MgTe5Y4 in I4/m, no. 87, (100) slab, film 9.6 angstroms in thickness by mBEEF (remark: doubtful: it includes the strain energy of another functional's geometry) → surface energy γ 0.39 J/m²